First-principles data

crystal	space group	system	method	remark	result
Cu	Fm-3m	(9 9 -1) facet, non-reconstructed, misoriented from the (110) plane	LDA on rescaled PBEsol geometries	not checked against measurements	specific surface energy 2.07 J m⁻²
thiophene adsorbed on fluorinated α-Al2O3(0001), with 15.3 bridging F per nm²	-	molecularly adsorbed at 0.73 per nm²	HSE06-D3//r²SCAN+rVV10	not checked against measurements	ΔE_ads (negative means binding) -0.43 eV
Ta2N	P-31m	O at a vacancy trap on the Ta sublattice, O adjacent to 5 Ta and 2 N	DFT-r2SCAN	-	energy quantum of the softest of the three localised oxygen vibrations with the host held fixed 46 meV; second-lowest of the three local vibrational mode energies of O (host atoms fixed) 57 meV; highest O vibrational frequency ħω in the rigid-lattice approximation 67 meV
rearranged amorphous Si3N4 with F and NH	-	one impact of a neutral 25 eV Ar atom, incident along the normal, aimed at a point 0.1 Å from the middle of the widest gap between the top atoms, on a line that passes 0.24 Å from H 1.7 Å below the top and 0.37 Å from N 2.5 Å below the top, slab at 0 K, at the moment of the greatest force on the projectile	r²SCAN molecular dynamics	the total energy wasn't well conserved; one trajectory, not a mean; a learned potential made the glass	projectile KE 10.84 eV
Pt(MeCp)Me3 adsorbed on bare TiN(100)	-	molecularly adsorbed at 0.86 per nm²	rev-vdW-DF2	partly dissociated, with a bond stretched by over 18%	shortest adsorbate–surface Pt–Ti distance 2.41 Å
the first transition state in the aqueous cleavage of the Si-N bond of Si(NH2)2F-NHSiH3 (a cluster model of silicon nitride) by H3PO4	-	1 further explicit water, etchant at 1 mol/L, associative path; at this point: Si-O forms	B3LYP-D4/C-PCM	-	Si–N_LG distance (LG: leaving group) 1.683 Å; magnitude of the unstable-mode frequency 35 cm-1; r(Si–O, forming) 2.816 Å; attack angle relative to the bond to the leaving group 73 °
non-crystalline InGaZnO4	-	O atom (bonded to 1 In and 3 Zn; 3.14 Å from the defect) at interstitial H (charge -1; as a hydroxyl; nearest metals Zn at 2.5 Å, Zn at 2.5 Å, Ga at 2.7 Å, In at 2.9 Å and Ga at 3.0 Å)	HSE06 on r²SCAN geometries	such values missed their lab check; a learned potential made the glass; it may ionize in a larger cell; metals trap two of the electrons, and in HSE06 such forms are almost never as stable as charge +1	¹⁷O C_Q 2.69 MHz
Al-doped rutile TiO2 with 2 Al replacing Ti and 1 O vacancy per 16 formula units	-	lowest arrangement found, (101) film strained 50% of the way to the lattice of SnO2, space group P1	HSE06 on r²SCAN+rVV10 geometries	not checked against measurements; the rutile cell can't hold a distortion that may lower it; for one orientation of the dopants	computed energy gap 3.62 eV
F⁻ formation from gaseous AlHF2 by electron-induced ion-pair dissociation, leaving AlHF⁺	-	-	r²SCAN-D4//ωB97X-D3(BJ)	not checked against measurements	thermodynamic threshold energy at 0 K 11.24 eV
CF4(ads) on Si0.5Ge0.5(100)-(2×1)-H, with two H per dimer, one on each atom	-	molecularly adsorbed at 0.82 per nm²	RPBE-D3//r²SCAN+rVV10	not checked against measurements; one random arrangement of the alloy	ΔE_ads (negative means binding) -0.11 eV
AlN	P63mc	(10-10) cleavage through a layer of interstitial He, WZ phase, He coverage of the plane 1.62 nm⁻² = 1 per 4 primitive surface cells, cell charge q = 0, interlayer distance at the cut 1.79 Å, both surfaces Al–N terminated	PBEsol on rescaled r²SCAN geometries	not checked against measurements; may depend on the slab's thickness	segregation energy per He atom from the bulk to the relaxed fracture surface (negative for an embrittler) -1.96 eV; relative change in relaxed cleavage energy compared with the pristine crystal -10.8 %; ideal work of separation to form two relaxed surfaces 4.18 J m⁻²
c-CCCHCHCHCH/Mo(110)	-	-	r²SCAN+rVV10//rev-vdW-DF2	the same calculation in rev-vdW-DF2 missed its lab check	E_form using CH4 gas and H2 gas as references 5.79 eV
cyclo[CH2CH2CH2CH2CHCH] adsorbate on tetragonal MoSi2(112) with Si termination	-	-	RPBE//rev-vdW-DF2	the same calculation in rev-vdW-DF2 missed its lab check	binding energy to the surface (negative if bound) -0.27 eV; E_form using CH4 gas and H2 gas as references 5.76 eV
hydrogenated amorphous silicon carbonitride (SiCN:H) with 21% H (modelled as Si46N32C26H28)	-	reaction Si-H + H2O → Si-OH + H2 of one molecule with one Si-H bond, at one 1.48 Å bond picked as typical, with the attacked Si bonded to 1 H, 1 N and 2 C, and the leaving H to 1 Si, before the molecule comes	r²SCAN+rVV10	the glass is a bond-switching model	net Bader charge of the silicon atom under attack 2.78 e; q_Bader(leaving H) -0.66 e
SbO + Br⁺ dissociation channel of isolated SbOBr⁺	-	-	ωB97M-V//ωB97X-D3(BJ)	not checked against measurements	reaction energy for dissociation at 0 K 4.75 eV
wurtzite AlN with Cr on 25% of the cation sites	-	stress-free, one quasi-random Al36Cr12N48 cell	DFT-PBEsol	not checked against measurements	a-axis lattice constant 3.140 Å; unit-cell edge c 4.983 Å
a-InZnO (In:Zn = 2:1)	-	O atom (bonded to 3 In and 1 Zn; 3.05 Å from the defect) at an O vacancy holding one H (charge -1; as H on metal; the missing O was bonded to 3 In and 1 Zn; nearest metals Zn at 1.8 Å, In at 1.8 Å, In at 2.2 Å, Zn at 2.9 Å and In at 3.2 Å)	LAK on r²SCAN geometries	such values missed their lab check; a learned potential made the glass; it may ionize in a larger cell; metals trap two of the electrons, and in HSE06 such forms are almost never as stable as charge +1; the sign means little, as η is near 1	¹⁷O C_Q -1.85 MHz
antipolar o-Hf0.5Zr0.5O2 (Pbca) with Ge substituted at 9.38% of the cation sites	-	fully relaxed, single Zr15Hf14Ge3O64 SQS	DFT-PBEsol	not checked against measurements	computed energy gap (counting any defect levels) 3.24 eV
InP	F-43m	ordered alloy with Ga substituting for 1 of 4 In atoms, neutral In3GaP4 supercell, space group P-43m, (111)[11-2] shear, all other stress components relaxed	DFT-r2SCAN	-	shear component of the Cauchy stress at an imposed shear strain of 42% 5.22 GPa; shear component of the Cauchy stress at an imposed shear strain of 45.5% 5.02 GPa
clean (0001) surface of ruthenium	-	C atom (bonded to H and 2 N, and to Ru of the surface; one of 2 alike) of intact adsorbed 1,2,4-triazole, θ = 0.99 nm⁻²	PBEsol ΔSCF on r²SCAN+rVV10 geometries	not checked against measurements	core-level C 1s binding-energy shift (relative to C bonded to H and 2 N in gaseous triazole, 1.32 and 1.36 Å from its heavy neighbours, after adding the adsorbate-free surface's work function) -1.16 eV
4H-SiC	P63mc	Vac_C-As_Si, C(h) and Si(h) sites, M = 1 μB (q = +2) and 0 μB (q = +1)	DD-r²SCAN + one-dimensional multiphonon theory with HSE06 coupling	other routes probably dominate; depends on where the coupling is taken; such values missed their lab check badly, and real capture can be far faster	σp (direct multiphonon, 300 K, q = +1) 3e-21 cm²
CHNH2(a) → CHNH(a) + H(a) on Al3Sc(111)-Al/Sc	-	-	optB88-vdW//rev-vdW-DF2	not checked against measurements	ΔE_rxn (species adsorbed separately) -0.29 eV
thermal ALD of TaSi2 on Si-terminated TaSi2(10-12) from TaCp(CO)4, then SiCl4, then H2	-	doses: 10 Pa for 2 s then 100 Pa for 10 s then 100 Pa for 10 s, with 5 s purges	a mean-field microkinetic model on RPBE//rev-vdW-DF2 (worse than guessing on published processes)	this model missed its lab check; the model has no sink for the precursor's carbon, so any that stays limits growth; saturation is unsure, as dense layers rebuild the surface; no growth of TaSi2; that may be false, as this functional puts deposition too far uphill	net Si gain per ALD cycle at a substrate temperature of 100 °C 0.00 atoms/nm²; net Ta gain per ALD cycle at a substrate temperature of 100 °C 0.00 atoms/nm²; net Si gain per ALD cycle at a substrate temperature of 200 °C 0.00 atoms/nm²; net Ta gain per ALD cycle at a substrate temperature of 200 °C 0.00 atoms/nm²; net Si gain per ALD cycle at a substrate temperature of 300 °C 0.00 atoms/nm²; net Ta gain per ALD cycle at a substrate temperature of 300 °C 0.00 atoms/nm²
α-AlF3(01-12) at its fivefold site	-	ligand transfer F* + BCl3 → Cl* + BFCl2, which hands Cl to a top Al atom (originally bonded to 5 F), 1.92 nm² cell	HSE06-D3(BJ)//r²SCAN+rVV10	not checked against measurements; the ligand ends on another atom	energy of the separated products relative to the separated reactants -0.29 eV; E_des(product) 0.18 eV
C	Fd-3m	point defect N_i, lowest formation energy configuration for each q	DFT-r2SCAN	-	relaxation volume of the defect with charge 0 10.1 Å³; minimum dE_f/dε over defect orientations for biaxial tensile strain in the (001) plane, charge state 0 -698 meV/%; maximum dE_f/dε over defect orientations for biaxial tensile strain in the (001) plane, charge state 0 -120 meV/%; lowest slope of formation energy vs. tensile strain among defect orientations, uniaxial stress along [110], charge 0 -344 meV/%; maximum ∂E_form/∂ε over orientations, uniaxial tension along [110] with lateral relaxation, charge state 0 -50 meV/%
CH4 on the unpassivated (10-10) face of wurtzite ZnO	-	molecularly adsorbed at 0.75 per nm²	r²SCAN+rVV10	-	min. nonbonded d(C···Zn), C in adsorbate, Zn in surface 2.72 Å; largest change in d(C–H) from the free to the adsorbed molecule 0.009 Å
PdLi	P-6m2	at the r2SCAN equilibrium geometry	DFT-r2SCAN	-	ρ₀λ product along a (constant mean free path approximation) 8.97 ×10⁻¹⁶ Ω m²; c-axis ρ₀λ figure of merit in the constant-mean-free-path approximation 34.7 ×10⁻¹⁶ Ω m²; ρ·λ (constant-MFP model, with ρ taken as 3/Tr σ) 11.9 ×10⁻¹⁶ Ω m²
amorphous InGaZnO_x (In/Ga/Zn molar ratio 1/1/4)	-	Zn atom (bonded to 4 O; 2.58 Å from the defect) at interstitial H (charge +1; as a hydroxyl; nearest metals Ga at 2.5 Å, Zn at 2.5 Å, Zn at 2.6 Å, Zn at 2.7 Å and In at 2.8 Å)	LAK on r²SCAN geometries	such values missed their lab check; a learned potential made the glass	electric quadrupole interaction constant C_Q(⁶⁷Zn) -23.8 MHz
one Pd atom on free-standing monolayer 1H-MoS2 with one S vacancy in the upper face, at 4% biaxial tension	-	-	HSE06+rVV10 on r²SCAN+rVV10 geometries	the same calculation in r2SCAN+rVV10 missed its lab check	E_sheet + E_free atom − E_sheet+atom at the most stable site 4.43 eV; ETS (through-sheet penetration, free atom = 0) -1.35 eV; energy at the most stable site relative to an adatom on the pristine sheet -2.05 eV; energy relative to an adatom on the pristine sheet at the transition state for passing through 1.03 eV
H-covered Si(001)-2×1, strained by +3.0% in its plane	-	reaction SiH4(g) + H* → SiH3* + H2(g) (exchange with a surface group; the molecule's Si atom gives one of its own H atoms to the leaving group, and takes the surface's) at a surface Si atom, 2.51 nm² cell	r²SCAN+rVV10	-	Si-Si internuclear distance across the new bond in the optimized product structure 2.34 Å; formed Si-H bond length in the final state (FS) 1.49 Å
methylated amorphous SiO2 with 2.8 Si-CH3/nm² and 1.4 OH/nm² (model of SiOCH)	-	tricarbonyl(1,3-cyclohexadiene)ruthenium adsorbed, lateral cell area: 1.45 nm²	r²SCAN+rVV10	not checked against measurements; one patch of a glass that a learned potential made; the slab may have a lower form	non-dissociative adsorption energy (negative if bound) -0.68 eV
gas-phase reaction SiMe2Cl2 + H2O → SiMeCl2(OH) + CH4	-	-	PBE0-D3(BJ)	-	reaction enthalpy at 298 K -94.4 kJ/mol; reaction entropy at a temperature of 298 K and a pressure of 1 bar -5 J/(mol K)